| crystal | symmetry | method | remark | energy relative to the P4mm order [meV/atom] |
|---|---|---|---|---|
| MgTaPtAu | P4/nmm | PET-OMat-S (machine-learned potential) | - | 18.38 |
| ordered Ta<sub>0.5</sub>Nb<sub>0.5</sub>W<sub>0.5</sub>Mo<sub>0.5</sub> | Cmmm | LDA | doubtful: it includes the strain energy of another functional's geometry | 1.101 |
| ordered SrMgSi<sub>0.5</sub>Ge<sub>0.5</sub> | Pmma | PET-OMAD-S (machine-learned potential) | - | -0.486 |
| LuScNb2Si2 | P21/m | HSE03 | doubtful: it includes the strain energy of another functional's geometry | -3.838 |
| ordered Cs<sub>0.5</sub>K<sub>0.5</sub>NaTe | Pmma | optB88-vdW | doubtful: it includes the strain energy of another functional's geometry | -2.289 |